r²SCAN predicts that In4N3As (space group P3m1, no. 156) (uniaxial strain ∥ [0001]: -3.6%, transverse dimensions constant) (remark: doubtful: the k-mesh, or the interpolation on it, may be too coarse; without LO-TO splitting) has a highest optical phonon frequency at Γ of 561 cm⁻¹.
PBEsol predicts that ordered HgS0.25Se0.75 (space group Cm, no. 8) (remark: without LO-TO splitting) has a highest optical phonon frequency at Γ of 239 cm⁻¹.
LDA predicts that GaAlNP (space group P3m1) (remark: without LO-TO splitting) has a highest optical phonon frequency at Γ of 720 cm⁻¹.
r²SCAN predicts that Ga4YN5 (space group I4/m, no. 87) (constrained to the ScGa4N5 lattice) (remark: without LO-TO splitting) has a highest optical phonon frequency at Γ of 732 cm⁻¹.
r²SCAN predicts that VCu2MgTe4 (space group I-42m, no. 121) (remark: without LO-TO splitting) has a highest optical phonon frequency at Γ of 272 cm⁻¹.
r²SCAN gives Hg3Cd4MgS8 (space group P3m1, no. 156) (remark: without LO-TO splitting) a highest optical phonon frequency at Γ of 363 cm⁻¹.
vdW-DF2 predicts that VLi5O5 (space group C2/m, no. 12) (remark: without LO-TO splitting) has a highest optical phonon frequency at Γ of 655 cm⁻¹.
PBEsol predicts that SrRa3O4 (space group Cmmm, no. 65) (remark: without LO-TO splitting) has a highest optical phonon frequency at Γ of 400 cm⁻¹.